Computed values

r²SCAN+rVV10 predicts that CH3EuO7S (space group P41) has a bulk-to-shear modulus ratio of 2.04, a longitudinal sound velocity of 5.21 km s⁻¹, a speed of sound (transverse waves) of 2.84 km s⁻¹, a Debye sound velocity vD of 3.16 km s⁻¹, a Debye characteristic temperature of 430 K and a minimum lattice thermal conductivity κ_min of 1.3 W m⁻¹ K⁻¹.
r²SCAN + spin-orbit coupling gives Na2LuWO4(PO4) (space group Ibca) a VB spin splitting of 0.00 meV, a linear spin-splitting coefficient for holes of 0.00 eV Å, a magnitude of the conduction-band spin splitting of 0.00 meV and a spin-splitting parameter α of the conduction band of 0.00 eV Å.